First-principles data

Formula  Case  Method  Remark  Reactant Ead (negative for exothermic adsorption) [eV]  Reaction energy after byproduct desorption, relative to the separated reactants [eV]  ΔE from infinitely separated reactants to infinitely separated products for the best of the sites tested [eV]  ΔE (separated reactants → adsorbed products, before desorption) [eV]  Energy of desorption of the volatile reaction product [eV]
amorphous SiO2 with 4.1 OH per nm²  reaction O-H* + SiMe2Cl2 → O-SiMe2Cl* + HCl (first ligand exchange), 1.45 nm² cell  r2SCAN+rVV10  not checked against measurements; one patch of a glass that a learned potential made  -0.79  -0.33  -0.60  -0.68  0.35